| formula | space group | case | functional | result |
|---|---|---|---|---|
| CoPd5 | R32, #155 | Ir dopant on a Co site, site fraction 1/4 | DFT (LDA) | density of states within about 0.4 eV of the Fermi level 1.563 states/eV per atom; spin polarisation near the Fermi level -30.96 %; net spin moment of the cell 12.62 μB; largest spin moment on one atom 2.094 μB |
| dicalcium cuprate (Ca2CuO3) | Immm, #71 | Mg dopant on a Cu site, site fraction 1/5 | DFT-HSE06 | density of states within about 0.4 eV of the Fermi level 0.062 states/eV per atom |
| Ru3Co2NiCu2 | C222, #21 | - | BEEF-vdW | density of states within about 0.4 eV of the Fermi level 1.324 states/eV per atom; spin polarisation near the Fermi level -20.43 %; largest spin moment on one atom 1.381 μB |
| ScRh2CoC | P4/mmm, #123 | - | vdW-DF3-opt2 | density of states within about 0.4 eV of the Fermi level 0.410 states/eV per atom |
| TaNbCo2P2 | Pmn21, #31 | - | DFT-PBEsol | density of states within about 0.4 eV of the Fermi level 0.689 states/eV per atom; energy of mixing from TaCoP and NbCoP in the Pnma structure -1.598 meV/atom |
| TaNb6In | Pm-3, #200 | neutral N interstitial defect, 32-atom supercell | r²SCAN+D3(BJ)-ATM | density of states within about 0.4 eV of the Fermi level 0.825 states/eV per atom |
| dipalladium silicide (Pd2Si) | P31m, #157 | Ni dopant on a Pd site (4-fold site), site fraction 1/18 | DFT (LDA) | density of states within about 0.4 eV of the Fermi level 0.234 states/eV per atom |
| Hf2Zr4Pt3AuNi2Al6 | Cm | - | r²SCAN+rVV10 | density of states within about 0.4 eV of the Fermi level 0.405 states/eV per atom |